Q: What does r2SCAN shifted to the HSE06 gap give for BiNaRb2F6 (space group Fm-3m, No. 225)?
A: The photon energy at which the direct absorption coefficient reaches 10 μm⁻¹ is 6.53 eV, the α_dir(589 nm) is 0.00 per μm and the ideal solar cell efficiency η (thickness L = 0.5 μm, direct absorption) is 0.0 %.

Task: estimate the r2SCAN result for V2CuS4 (space group F-43m, No. 216).
Answer: V magnetic moment 1.44 Bohr magnetons

Q: What does r2SCAN give for CuPt7Pd4 (space group P-3m1, No. 164)?
A: The N_4d(E_F) of Pd in states/(eV·Pd atom) is 1.76, the N_5d(E_F) of Pt in states/(eV·Pt atom) is 1.53 and the N_3d(E_F) of Cu in states/(eV·Cu atom) is 0.44.

Q: What does HSE06 give for InIrZrMg (space group F-43m, No. 216)?
A: The computed direct band gap is 1.82 eV, the computed E_g^SOC is 1.11 eV and the computed direct band gap with SOC is 1.77 eV.

Q: What does r2SCAN give for Al3Cu2CoZr2Hf (space group Amm2, No. 38)?
A: The ρ × λ (worst axis) is 22.8 ×10⁻¹⁶ Ω m².

Q: What does r2SCAN give for InAgBa2 (space group P2_1/m, No. 11)?
A: The reflectivity (450 nm) is 37 %, the reflectivity (550 nm) is 46 %, the reflectivity (633 nm) is 54 % and the reflectivity (650 nm) is 55 %.

Q: What does r2SCAN+rVV10 give for CoCs5O2Te (space group P4/mmm, No. 123)?
A: The m_e* (DOS) is 1.0 mₑ, the effective conduction band density of states (300 K) is 2.5e+19 cm⁻³, the energy distance to the next-lowest conduction band with the same spin orientation is 0.14 eV, the hole effective mass m_h* is 20 mₑ, the density of states effective mass of holes is 9.7 mₑ and the effective density of states at the valence band edge at 300 K is 7.6e+20 cm⁻³.

Q: What does r2SCAN give for TaCuO3 (space group Pnma, No. 62)?
A: The effective mass of holes in the b direction is 5.6 mₑ, the hole effective mass along c is 7.1 mₑ and the hole effective mass along the a axis is 9.9 mₑ.

Q: What does r2SCAN give for Al2Ir2Fe2TiHf (space group P-4m2, No. 115)?
A: The energy above the convex hull is 33 meV atom⁻¹, the cohesion energy is 5.97 eV/atom, the ρ_calc is 11.65 g/cm^3 and the E_form (SOC) is -0.741 eV/atom.

Q: What does r2SCAN give for SnRh3Mg2 (space group P-3m1, No. 164)?
A: The real part of the dielectric function at 633 nm is -2.2 and the absorptive part ε_2 of the complex permittivity for 633 nm light is 18.

Q: What does r2SCAN give for IrRh4Y2B4 (space group Fmmm, No. 69)?
A: The unscreened intraband plasma energy is 3.13 eV, the lowest principal unscreened plasma frequency is 2.75 eV, the energy of the lowest plasmon mode is 13.86 eV, the solar absorptance at zero transmittance is 47 %, the visible light transmittance of a 10 nm film is 24 % and the spectral extent of optical hyperbolicity is 0.00 eV.

Task: estimate the r2SCAN+rVV10 result for C14H14BrFO (space group P1, No. 1).
Answer: 24 component of the elastic stiffness tensor in Voigt notation 0.4 GPa, 25 component of the elastic stiffness tensor in Voigt notation -0.7 GPa, 26 component of the elastic stiffness tensor in Voigt notation 7.8 GPa, 34 component of the elastic stiffness tensor in Voigt notation -1.5 GPa, 35 component of the elastic stiffness tensor in Voigt notation -1.0 GPa and 36 component of the elastic stiffness tensor in Voigt notation -0.8 GPa